formula	system	functional	remark	vL along c at constant D [km/s]
wurtzite GaN with Be on 25% of the cation sites and Hf on 25% of the cation sites	stress-free, one quasi-random Ga24Be12Hf12N48 cell	r2SCAN meta-GGA	not checked against measurements	6.23
ytterbium-doped wurtzite AlN (4.17% of cation sites)	0 GPa, Al46Yb2N48 quasirandom supercell, single configuration	DFT (PBEsol)	-	9.90
wurtzite Al0.75Sc0.25N co-doped with 2.08% C and 2.08% O on the anion sublattice	0 GPa, Al36Sc12CN46O quasirandom supercell, single configuration	r2SCAN meta-GGA	-	9.30
wurtzite AlN co-doped with Zn (8.33% of cation sites) and Hf (8.33% of cation sites)	(0001) film, equibiaxial strain +2%, one SQS realization, cell contents Al40Zn4Hf4N48	DFT (PBEsol)	not checked against measurements	8.30
wurtzite AlN with In on 33.3% of the cation sites	(0001) film at +2% biaxial strain, one quasi-random Al32In16N48 cell	r2SCAN+rVV10	not checked against measurements	8.13
wurtzite AlN with Mg on 33.3% of the cation sites and V on 16.7% of the cation sites	stress-free, one quasi-random Al24Mg16V8N48 cell	r2SCAN+rVV10	-	8.47
wurtzite Al0.67Sc0.33N co-doped with 2.08% C and 2.08% O on the anion sublattice	0 GPa, Al32Sc16CN46O quasirandom supercell, single configuration	HSE06 hybrid DFT	-	8.81
wurtzite GaN with Lu on 8.33% of the cation sites	(0001) film at +3% biaxial strain, one quasi-random Ga44Lu4N48 cell	r2SCAN+rVV10	not checked against measurements	7.03
wurtzite AlN with Hf on 6.25% of the cation sites and compensating vacancies on 2.08% of the cation sites	(0001) film at +1% biaxial strain, one quasi-random Al44Hf3N48 cell	r2SCAN+rVV10	not checked against measurements	9.40
wz-AlN with In on 16.7% of all cation sites, added plane by plane to adjacent (0001) layers	σ = 0, Al40In8N48 supercell	HSE06 hybrid DFT	-	9.69
wurtzite ZnO co-doped with Na (8.33% of cation sites) and In (8.33% of cation sites)	0 GPa, Zn40Na4In4O48 quasirandom supercell, single configuration	DFT (PBEsol)	not checked against measurements; the gap is narrow, which makes responses unsure	5.84
lutetium-doped wurtzite AlN (33.3% of cation sites)	(0001) film, equibiaxial strain +1%, one SQS realization, cell contents Al32Lu16N48	DFT (PBEsol)	not checked against measurements	6.33
wurtzite GaN co-doped with Ca (8.33% of cation sites) and Zr (8.33% of cation sites)	(0001) film, equibiaxial strain 0%, one SQS realization, cell contents Ga40Ca4Zr4N48	DFT (PBEsol)	not checked against measurements	7.14
indium-doped wurtzite Ga0.75Sc0.25N (4.17% of cation sites)	0 GPa, Ga34Sc12In2N48 quasirandom supercell, single configuration	r2SCAN+rVV10	not checked against measurements	7.25
wurtzite AlN co-doped with Mg (16.7% of cation sites) and Ti (16.7% of cation sites)	(0001) film, equibiaxial strain -1%, one SQS realization, cell contents Al32Mg8Ti8N48	DFT (PBEsol)	not checked against measurements	9.33
wurtzite GaN with substitutional Mg (8.33% of cations) and substitutional O (8.33% of anions)	0 GPa, Ga44Mg4N44O4 quasirandom supercell, single configuration	r2SCAN+rVV10	not checked against measurements	8.03
yttrium-doped wurtzite GaN (16.7% of cation sites)	(0001) film, equibiaxial strain +3%, one SQS realization, cell contents Ga40Y8N48	DFT (PBEsol)	not checked against measurements	6.74
wurtzite Al0.75Sc0.25N with Zn on 6.25% of the cation sites and compensating vacancies on 2.08% of the N sites	0 GPa, Al33Sc12Zn3N47 quasirandom supercell, single configuration	HSE06 hybrid DFT	-	8.98
wurtzite Al0.67Sc0.33N with substitutional Hf (2.08% of cations) and substitutional C (2.08% of anions)	0 GPa, Al31Sc16HfCN47 quasirandom supercell, single configuration	r2SCAN meta-GGA	-	8.49
lanthanum-doped wurtzite Al0.75Sc0.25N (12.5% of cation sites)	0 GPa, Al30Sc12La6N48 quasirandom supercell, single configuration	r2SCAN meta-GGA	-	7.95
yttrium-doped wurtzite GaN (33.3% of cation sites)	(0001) film, equibiaxial strain +2%, one SQS realization, cell contents Ga32Y16N48	DFT (PBEsol)	not checked against measurements	6.29
wurtzite Al0.75Sc0.25N co-doped with Ca (4.17% of cation sites) and Si (4.17% of cation sites)	0 GPa, Al32Sc12Si2Ca2N48 quasirandom supercell, single configuration	r2SCAN meta-GGA	-	9.26
calcium-doped wurtzite Zn0.67Mg0.33O (4.17% of cation sites)	0 GPa, Zn30Mg16Ca2O48 quasirandom supercell, single configuration	DFT-LDA	not checked against measurements	6.74
wurtzite AlN with Ga on 12.5% of the cation sites and Gd on 12.5% of the cation sites	stress-free, one quasi-random Al36Ga6Gd6N48 cell	r2SCAN meta-GGA	-	8.56